DFT results

Formula  Symmetry  Case  Theory  Remark  Result
InGaZnO₄ in the amorphous phase  -  O atom (bonded to 1 In, 1 Ga and 1 Zn; to 1 In, 2 Ga and 1 Zn without the defect; 2.70 Å from the defect) at interstitial H (charge -1; as H on metal; nearest metals Zn at 1.6 Å, In at 1.9 Å, Zn at 2.5 Å, Ga at 3.5 Å and Ga at 3.5 Å)  r²SCAN  such values missed their lab check; a learned potential made the glass; usually not the lowest form at this charge; the sign means little, as η is near 1  quadrupole coupling C_Q of ¹⁷O 4.20 MHz; field-gradient asymmetry η 0.92
layered hexagonal Al₀.₇₅Sc₀.₂₅N co-doped with 2.08 cat% Zn and 2.08 cat% Hf, held flat  -  fully relaxed, single Al₃₄Sc₁₂HfZnN₄₈ SQS  PBEsol  not checked against measurements  lattice constant a 3.410 Å; lattice constant c 4.271 Å
c-Si  -  Au_Si-Mnᵢ associate, minimum-energy configuration at every charge state  r²SCAN  -  transition level above valence band (+1/0) 0.32 eV; pressure coefficient of the transition level's height above the valence band (+1/0) 2 meV/GPa; pressure coefficient of the transition level's depth below the conduction band (+1/0) -19 meV/GPa
third transition state in the aqueous cleavage of the Hf-O bond of Hf(OH)3-OTi(OH)3 (a cluster model of doped or mixed HfO2) by HF2⁻  -  3 further explicit waters, etchant at 1 mol/L, a path on which the metal first binds the new group; at this point: 2 H transfers  ωB97M-V/SMD//B3LYP-D4  -  Hf-O Wiberg bond order (bond to the leaving group) 0.57; intrinsic atomic orbital charge on the central Hf 1.77 e; intrinsic atomic orbital charge on the leaving O -0.84 e
β-Si₃N₄(0001) covered with NH₂ (6.0 nm⁻²) and NH (6.0 nm⁻²)  -  band of the scissor of NH2 bonded to Si (6 modes per cell) at the reacting site after the step N-H* + MoF6 → N-MoF5* + HF, cell area 1.5 nm²  PBEsol  not checked against measurements; other bonds also changed, which the equation doesn't show; the product may have lower forms; rough, from few k-points  infrared intensity (per cell, summed over both in-plane directions) 54 km/mol
initially bare tetragonal SrTiO3(001), TiO2-ended, after replacing 2.5 O per nm² by S  -  1.21 nm² surface cell  r²SCAN+rVV10  a rebuilt layer, which a real surface needn't reach; from a provisional projection  mean S-Sr ICOHP (added S bonded to 1 Sr and 2 Ti) -1.12 eV; mean S-Sr bond order ICOBI (added S bonded to 1 Sr and 2 Ti) 0.17; mean S-Ti ICOHP (added S bonded to 1 Sr and 2 Ti) -3.53 eV; mean S-Ti bond order ICOBI (added S bonded to 1 Sr and 2 Ti) 0.77
adsorbate-free (11̄02) surface of alpha-phase Al₂O₃  -  etch step *OH + *OH → *O + H2O(g) (H2O forming from OH and a neighbouring OH; once the site has reacted with 2 HF), 1.22 nm² surface cell  rev-vdW-DF2//r²SCAN+rVV10  not checked against measurements; the initial surface may have a lower form  reaction energy (to the separated products) 3.77 eV
orthorhombic (Pca2_1) ZrO₂(111) ferroelectric capacitor with Ru(0001) electrodes at zero bias  -  6 cation planes thick, hcp Ru strained to fit the film, abrupt single-domain model, polarization counted from cubic fluorite, polarized from bottom to top, with one O vacancy just above cation plane 1 from the bottom (by its place in the cubic fluorite), on a site that is fourfold in the bulk, one per 46 Å², neutral cell  RPBE on r²SCAN+rVV10 geometries  not checked against measurements; includes a local reversal of the film's polarization  vacancy formation energy (relative to O2 at 0 K, uncorrected) 4.06 eV
near-interface V_Ga at Al₂SiO₅/GaN(0001)  -  3.5 Å inside GaN from its Ga-polar (0001) interface with Al₂SiO₅ (interface 1), bonded to 4 N  TASK  one site in one model; a metastable level in HSE06; the defect moves or rebonds away from this site; includes a wider rearrangement of the stack; not converged with the cell's size; the same calculation in HSE06 missed its lab check  transition level above valence band of GaN (+2/+1) 1.75 eV; transition level above valence band of GaN (+2/-1) 1.39 eV
hydroxylated wurtzite ZnO(0001) with 5.6 bridging OH/nm²  -  reaction OH* + NH3 → NH2* + H2O (surface group's replacement), 1.08 nm² surface cell  ωB97M-V//r²SCAN+rVV10  not checked against measurements; the polar slab has an unscreened field  adsorption energy before reaction (negative if bound) -1.03 eV
4H-SiC  P6₃mc, hexagonal  Al_Si-Mg_Si associate, 4H polytype, charge -1, spin 1, on the hexagonal site of Si and the quasi-cubic site of Si, about Cs symmetry, nucleus: Al with 4 C at 1.96 to 1.99 Å, part of the defect, 1.96 Å from the atom with the most spin  HSE06  the isotropic part lacks core polarization  principal ²⁷Al hyperfine value (smallest in size) -10.3 MHz; principal ²⁷Al hyperfine value (middle in size) -15.2 MHz; principal ²⁷Al hyperfine value (largest in size) -15.3 MHz
reaction Pt(CH2CHCH2)2(g) + SiH3N(CH3)2(g) → PtSi(s) + 2 CH3CHCH2(g) + CH3NCH2(g) + H2(g)  -  -  optB88-vdW//rev-vdW-DF2  this method missed its lab check, putting depositions too far uphill  electronic reaction energy -1.85 eV; reaction free energy with each gas at 1 bar (200 °C) -3.36 eV; reaction free energy with each gas at 1 bar (300 °C) -3.66 eV; reaction free energy with each gas at 1 bar (400 °C) -3.96 eV
bare Co(0001)  -  band of the symmetric Co-Cl stretch of Cl bonded to three Co (mixed with the motion of the slab's own bonds; Mo-Cl stretch of Cl bonded to two Co and Mo; one mode per cell) at the reacting site after the step MoCl5 → MoCl4* + Cl*, 0.8 nm² cell  r²SCAN+rVV10  such values missed their lab check in r2SCAN+rVV10; the product may have lower forms  harmonic wavenumber 318 cm-1
A-La₂O₃  -  Hf_La-Sr_La associate, minimum-energy configuration at every charge state  DD-r²SCAN  unreliable, as a carrier is only weakly bound; depends on the cell's size; not checked against measurements  lowest principal value of the elastic dipole (positive if it expands the crystal) (charge -2, Fermi level at the valence band top) 2.6 eV; middle principal value of the elastic dipole (positive if it expands the crystal) (charge -2, Fermi level at the valence band top) 3.5 eV; highest principal value of the elastic dipole (positive if it expands the crystal) (charge -2, Fermi level at the valence band top) 4.6 eV
gaseous ScEt2(NH2)  -  name: amidodiethylscandium  ωB97M-V//ωB97X-D3(BJ)  -  change in the cation's energy on relaxing from the neutral's geometry -0.74 eV
the reaction Al(EtCp)Cl2* → AlCl2* + (EtCp)* on Al/Ru-terminated RuAl(110)  -  -  rev-vdW-DF2  -  Al-C distance in the transition state (breaking bond) 2.74 Å; magnitude of the transition state's imaginary frequency (rigid slab) 154 cm-1; net Bader charge on the adsorbate in the transition state -0.35 e; zero-point correction to the forward barrier -0.04 eV
aqueous [As(C2H4NO2)(OH)3]⁻  -  seesaw, singlet, ligand bound by 1 amine N; ligand, in any protonation state: glycinate  ωB97M-V/SMD//B3LYP-D4 with no outer waters  -  Wiberg bond order from As to the ligand's amine N 0.16; lowest Wiberg bond order from As to hydroxide 0.71; highest Wiberg bond order from As to hydroxide 0.81
monoclinic HfO2  P21/c  C on O's site next to interstitial Cu, charge 0, spin 1/2, on the O site with 4 Hf at a mean 2.20 Å, about C1 symmetry, nucleus: O with 3 Hf at 2.05 to 2.14 Å, 2.9 Å from the atom with the most spin  HSE06  -  principal ¹⁷O hyperfine value (smallest in size) -4.57 MHz; principal ¹⁷O hyperfine value (middle in size) -4.67 MHz; principal ¹⁷O hyperfine value (largest in size) -16.8 MHz; core-polarization part of the isotropic ¹⁷O hyperfine coupling 3.15 MHz
the product complex of the gas-phase abstraction Ir(acac)(CO)2 + O → Ir(CH3C(O)CHC(CH2)O)(CO)2 + OH  -  triplet; acac: acetylacetonate  PW6B95-D3(BJ)//ωB97X-D3(BJ)  not checked against measurements  enthalpy at 298 K relative to the separated reactants -137.2 kJ/mol
the gas-phase protolysis Ta(CH3O)5 + HCOOH → Ta(CH3O)4(HCOO) + CH3OH  -  -  ωB97X-D3(BJ)  -  Ta-O distance (reacting bond in the first reactant) 1.92 Å; Ta-O Mayer bond order (reacting bond in the first reactant) 1.05; Hirshfeld charge on the Ta in the first reactant 0.87 e; H-O distance (reacting bond in the second reactant) 0.97 Å; H-O Mayer bond order (reacting bond in the second reactant) 0.95
AlN(10-10), with one OH on each top Al and one H on each top N  -  band of the bend of OH bonded to Al (mixed with the Al-O stretch of OH bonded to Al; 4 modes per cell) at the reacting site before the step O-H* + MoO2Cl2 → O-MoO2Cl* + HCl, 0.9 nm² cell  rev-vdW-DF2  -  harmonic wavenumber (intensity-weighted mean) 825 cm-1
interstitial O near the Al₂O₃/Al₀.₂₅Ga₀.₇₅N(0001) interface  -  0.5 Å into the Al0.25Ga0.75N from interface 1, the Ga face, (0001), of Al0.25Ga0.75N against Al2O3, bonded to 1 Al + 3 Ga at charge +2, bonded to 1 Al + 2 Ga at charge -2  HSE06  one site in one model; the defect moves or rebonds away from this site; this method missed its lab check  isotropic N-14 hyperfine coupling of the atom with the most spin (charge state +2) 14.6 MHz
cubic InP  F4̄3m, cubic  Mn_In defect, charge -1, spin 5/2, about Td symmetry, nucleus: P with 4 In at 2.56 Å, 10.55 Å from the atom with the most spin, mean of 12 alike  PBEsol on HSE06 geometries  -  net spin on the atom (in its Voronoi cell) 0.002 electrons
transition structure for formation of ZrHCl₃ and GeH₃Cl via gas-phase ligand exchange of ZrCl₄ with GeH₄  -  on the singlet surface  ωB97X-D3(BJ)  -  magnitude of the imaginary frequency 212 cm-1; Zr-Ge distance (additional bond between the two reactants) 2.92 Å; Zr-Ge Mayer bond order (additional bond between the two reactants) 0.32; Zr-H distance (additional bond between the two reactants) 2.46 Å; Zr-H Mayer bond order (additional bond between the two reactants) 0.13; total Hirshfeld charge on the first reactant's atoms -0.14 e
periclase (MgO)  -  Ga_Mg-V_O associate, minimum-energy configuration at every charge state  DD-r²SCAN  the supercell may bias an open shell's anisotropy; not checked against measurements  slope of the formation energy with tensile biaxial strain in the (001) plane (charge 0, minimum over orientations) -134 meV/%; slope of the formation energy with tensile biaxial strain in the (001) plane (charge 0, maximum over orientations) -84 meV/%; slope of the formation energy with tensile strain under uniaxial stress along [110] (charge 0, minimum over orientations) -63 meV/%; slope of the formation energy with tensile strain under uniaxial stress along [110] (charge 0, maximum over orientations) -39 meV/%
Ni(CO)₄* → Ni(CO)₃* + CO* on the (111) face of NiSi, Ni/Si-terminated, with 6.9 CO nm⁻² preadsorbed  -  surface cell area 1.16 nm²  rev-vdW-DF2  this method missed its lab check on clean surfaces' barriers; the surface itself rearranges; the layer rearranges into a higher form than its reference, and a lower one may exist  activation barrier from the adsorbed reactant 0.34 eV; energy of the transition state relative to the gas-phase reactant -0.09 eV
amorphous WO3  -  reaction W-O + H2O → W-OH + H-O of one molecule with one W-O bond, at one 1.94 Å bond picked as typical, with the attacked W bonded to 6 O, and the leaving O to 2 W at an angle of 121° to the bond  r²SCAN on r²SCAN+rVV10 geometries  the same calculation in r2SCAN+rVV10 missed its lab check on reaction energies; a learned potential made the glass; other bonds change too; its cells are open ones, with large voids; the search is unsure in glasses with a metal  reaction energy (from the free gas and the empty glass, negative if favourable) 0.39 eV
amorphous phase of In-Ga-Zn-O with 3:2:1 cation stoichiometry  -  O atom (bonded to 3 In and 1 Zn; 3.71 Å from the defect) at an O vacancy (charge +2; the missing O was bonded to 2 In, 1 Ga and 1 Zn; nearest metals In at 2.3 Å, In at 2.3 Å, Ga at 2.3 Å, Zn at 2.4 Å and Ga at 3.6 Å)  LAK on r²SCAN geometries  such values missed their lab check; a learned potential made the glass; includes a lasting rearrangement of the glass  quadrupole coupling C_Q of ¹⁷O 4.01 MHz
water-solvated [Fe(H₃SiO₄)(OH)(H₂O)₄] complex  -  octahedral, quintet, ligand bound by 1 O, protonated at O ×3; ligand, in any protonation state: silicate  ωB97M-V/SMD//B3LYP-D4 with no outer waters  -  intrinsic atomic orbital charge on Fe 1.41 e; intrinsic atomic orbital charge on the H3SiO4 ligand -0.90 e; mean intrinsic atomic orbital charge per water ligand 0.05 e; intrinsic atomic orbital charge on the hydroxide ligand -0.69 e; intrinsic atomic orbital charge on the most positive H 0.430 e; spin population on Fe 3.77
amorphous Al2O3 on amorphous InGaZn4O7  -  O atom (bonded to 3 Al at 1.74 to 1.96 Å; 2.8 Å from the defect's centre; 2.2 Å into the amorphous Al2O3 from the interface) at an O vacancy with added S (charge 0; 0.1 Å into the amorphous Al2O3 from the interface) in a stack  PBEsol ΔSCF on HSE06 geometries  atoms' shifts narrowly missed their lab check; one small model of the interface; includes a wider rearrangement of the stack  core-level O 1s binding-energy shift (relative to the same atom without the defect) -0.52 eV; initial-state part of the O 1s shift (relative to the same atom without the defect) -0.57 eV; final-state (screening) part of the O 1s shift (relative to the same atom without the defect) 0.05 eV
amorphous phase of In-Ga-Zn-O with 1:3:6 cation stoichiometry  -  Zn atom (bonded to 5 O at 1.98 to 2.19 Å), quenched structure 5, no defects  r²SCAN  such values missed their lab check; a learned potential made the glass  quadrupole coupling C_Q of ⁶⁷Zn 9.7 MHz; field-gradient asymmetry η 0.55
unsupported 6-cation-layer Hf₀.₅Zr₀.₅O₂ (100) slab cleaved from the antipolar Pbca phase  -  hkl relative to a 10.0 Å × 5.2 Å × 5.1 Å cell, alternating Hf and Zr cation planes, each surface covered with 3 H₂O per 27 Å² cell  HSE06 on r²SCAN+rVV10 geometries  not checked against measurements; some molecules are loosely bound and turn easily; sensitive to the arrangement of H; the k-mesh can miss a band edge  ionisation energy (mean of both faces) 7.34 eV; electron affinity (mean of both faces) 1.56 eV